Computed values

[PBEsol+SOC] rhombohedral Sb2AsTe [R-3m, #166]: density of states N(E) averaged over approximately E_F ± 0.4 eV = 0.542 states/eV per atom
[hybrid DFT (HSE06)] γ-brass Cu9In4, at 2.5 GPa: density of states N(E) averaged over approximately E_F ± 0.4 eV = 0.134 states/eV per atom
[DFT (r2SCAN)] tetragonal La2RhIn8 [P4/mmm, #123]: density of states N(E) averaged over approximately E_F ± 0.4 eV = 0.396 states/eV per atom
[DFT (r2SCAN)] trigonal Sn3Si3C4Ge2 [P3m1, #156], at 4 GPa: density of states N(E) averaged over approximately E_F ± 0.4 eV = 0.124 states/eV per atom
[DFT (LDA)] Pt4NiAg [P4/mmm], no spin: density of states N(E) averaged over approximately E_F ± 0.4 eV = 1.315 states/eV per atom
[mBEEF] cubic LaAg7O12 [Im-3, #204]: density of states N(E) averaged over approximately E_F ± 0.4 eV = 0.300 states/eV per atom
[SOGGA] orthorhombic Zr3Bi2Sb [Cmcm, #63]: density of states N(E) averaged over approximately E_F ± 0.4 eV = 0.635 states/eV per atom
[DFT (r2SCAN)] rhombohedral BaPb3 [R-3m, #166]: density of states N(E) averaged over approximately E_F ± 0.4 eV = 0.484 states/eV per atom
[DFT-PBEsol] Sc3InB2N6 [Amm2]: density of states N(E) averaged over approximately E_F ± 0.4 eV = 0.106 states/eV per atom
[DFT-PBEsol] trigonal Ru5Pd2Si2Ge2 [P3m1, #156]: density of states N(E) averaged over approximately E_F ± 0.4 eV = 0.700 states/eV per atom
[AM05] orthorhombic La3FeAl2O9 [Cmmm, #65]: density of states N(E) averaged over approximately E_F ± 0.4 eV = 0.186 states/eV per atom, spin polarization P close to the Fermi level = -38.17 %, maximum spin magnetic moment on a single atom = 3.403 Bohr magnetons
[DFT-PBEsol] rhombohedral CrBiSe2 [R-3m, #166]: density of states N(E) averaged over approximately E_F ± 0.4 eV = 0.354 states/eV per atom, ω_max(Γ) of the simulation cell = 280.5 cm^-1, maximum spin magnetic moment on a single atom = 2.773 Bohr magnetons
[DFT-PBEsol] Sc2Ti2BiSb [Cmcm]: density of states N(E) averaged over approximately E_F ± 0.4 eV = 1.112 states/eV per atom, Hill shear modulus = 47.20 GPa, isotropic Young's modulus in the Voigt–Reuss–Hill (VRH) scheme = 121.2 GPa, ω_max(Γ) of the simulation cell = 264.1 cm^-1, energy relative to the ordered I4mm structure = 3.185 meV/atom, Poisson's ratio ν_H in the Hill approximation = 0.284
[DFT-PBEsol] Fe6PtNi [P4/mmm], P4/mmm order with 67% unlike pairs (remark: doubtful): density of states N(E) averaged over approximately E_F ± 0.4 eV = 0.934 states/eV per atom
[BEEF-vdW] orthorhombic V5Co6Si [Cmmm, #65]: density of states N(E) averaged over approximately E_F ± 0.4 eV = 0.943 states/eV per atom, spin polarization P close to the Fermi level = 48.02 %, maximum spin magnetic moment on a single atom = 1.212 Bohr magnetons
[DFT (r2SCAN)] monoclinic FeCu2 [P21/m, #11], +3% shear strain between [100] and [010] (remark: not the ground state): density of states N(E) averaged over approximately E_F ± 0.4 eV = 0.706 states/eV per atom, maximum spin magnetic moment on a single atom = 2.899 Bohr magnetons
[DFT (r2SCAN)] trigonal NiTi [P31m, #157] (remark: doubtful: the average over energy may be far from the value at the Fermi level itself, and can even change the other way): density of states N(E) averaged over approximately E_F ± 0.4 eV = 0.923 states/eV per atom
[r2SCAN+rVV10] Ta2WN3 [P3], -4.5% biaxial strain in the (0001) plane: density of states N(E) averaged over approximately E_F ± 0.4 eV = 0.370 states/eV per atom
[BEEF-vdW] tetragonal Hf9Ni11 [I4/m, #87]: density of states N(E) averaged over approximately E_F ± 0.4 eV = 0.699 states/eV per atom
[r2SCAN+rVV10] HfMoSeTe3 [P-6m2]: density of states N(E) averaged over approximately E_F ± 0.4 eV = 0.314 states/eV per atom
[optB88-vdW] hexagonal CaGaAl [P63/mmc, #194]: density of states N(E) averaged over approximately E_F ± 0.4 eV = 0.412 states/eV per atom
[SOGGA] rhombohedral Sr2La2CoW2O12 [R-3m, #166]: density of states N(E) averaged over approximately E_F ± 0.4 eV = 0.186 states/eV per atom, spin polarization P close to the Fermi level = -95.04 %, maximum spin magnetic moment on a single atom = 2.544 Bohr magnetons
[DFT-PBEsol] rhombohedral Ge7Si4C3 [R3m, #160], +2.4% biaxial strain in the (0001) plane, other dimensions held: density of states N(E) averaged over approximately E_F ± 0.4 eV = 0.100 states/eV per atom, strain-induced change in total energy = 12.18 meV/atom, ⟨σ_∥⟩ (tension positive) = 4.685 GPa
[DFT (r2SCAN)] hexagonal LaGd3Cd12 [P-6m2, #187]: density of states N(E) averaged over approximately E_F ± 0.4 eV = 0.550 states/eV per atom, spin polarization P close to the Fermi level = -7.20 %, maximum spin magnetic moment on a single atom = 7.278 Bohr magnetons